First-principles data

Within r2SCAN+rVV10, NiGe2 (nickel germanide) (I4/mcm) is found to have a density of states within about 0.2 eV of the Fermi level of 0.431 states/eV per atom.

HfAs2 (hafnium arsenide) (P4/nmm) was studied in r²SCAN (remark: without LO-TO splitting), where its highest zone-center phonon equals 214 cm⁻¹.

Within r2SCAN+SOC, ZrNb2C2 (Immm) is found to have a volume of 14.2 Å³ per atom.

PbTa2O6 (lead tantalum oxide) (P4/mmm) was studied in LDA, where its bulk modulus equals 228 GPa.

Within r²SCAN, WAlS4 (tungsten aluminum sulfide) (P21/c) is found to have a density of states within about 0.4 eV of the Fermi level of 0.411 states/eV per atom, a shear modulus (Hill average) of 56.07 GPa, a Young's modulus (Hill average) of 135.8 GPa, a highest zone-centre vibration of the computed cell of 454.4 cm⁻¹, a Poisson's ratio (Hill average) of 0.211 and a longitudinal speed of sound in a polycrystal of 5.485 km/s.

CdSnGeZnO4 (Pm) was studied in PBEsol, where its hole mass (harmonic mean over directions) equals 0.561 m_e, its shear modulus (Hill average) equals 32.24 GPa, its Young's modulus (Hill average) equals 82.15 GPa, its highest zone-centre vibration of the computed cell equals 590.5 cm⁻¹, its Poisson's ratio (Hill average) equals 0.274 and its longitudinal speed of sound in a polycrystal equals 4.028 km/s.

Within GFN1-xTB (tight binding), ordered CGe0.5Si2.5 (Pmm2) is found to have a volume of 16.5 Å³ per atom.

Within HSE06+D3(BJ), Cl (P21/c) (remark: doubtful: it relaxed to a cell whose proportions differ from the given one's by over 8%) is found to have a theoretical band gap of 4.25 eV.